Simulation summary

compound, space group, system, theory, remark, result
non-crystalline TeO2, -, "reaction Te-O + H2O → Te-OH + H-O of one molecule with one Te-O bond, at one 1.86 Å bond picked as typical, with the attacked Te bonded to 4 O, and the leaving O to 2 Te at an angle of 156° to the bond, at the transition state", r2SCAN+rVV10, a learned potential made the glass; other bonds change too, imaginary wavenumber with the rest of the glass held still 145 cm-1; distance from the attacked Te to the leaving O 2.01 Å; distance from the attacked Te to the molecule's O 2.36 Å; distance from the molecule's O to the transferred H 1.58 Å; distance from the leaving O to the transferred H 1.00 Å
ordered Hf0.5Zr0.5O2, Pc, "W-on-Hf substitution adjacent to an Y-on-Zr substitution, an ordered alloy, in its lowest form at each charge", DFT-HSE06, the supercell may bias an open shell's anisotropy; not checked against measurements, "slope of the formation energy with tensile biaxial strain in the (001) plane (charge -1, Fermi level at the valence band top) -58 meV/%; slope of the formation energy with tensile strain under uniaxial stress along [100] (charge -1, Fermi level at the valence band top) 15 meV/%"